{"formula": "a-InGaZnO4", "case": "In atom (bonded to 6 O; 3.56 Å from the defect) at an O vacancy holding one H (charge +1; as H on metal; the missing O was bonded to 1 In, 1 Ga and 2 Zn; nearest metals Ga at 2.0 Å, Zn at 2.2 Å, Zn at 2.4 Å, In at 3.0 Å and Ga at 3.1 Å)", "xc": "HSE06 on r²SCAN geometries", "remark": "such values missed their lab check, which had only other elements; a learned potential made the glass", "indium-115 quadrupolar coupling C_Q [MHz]": -110}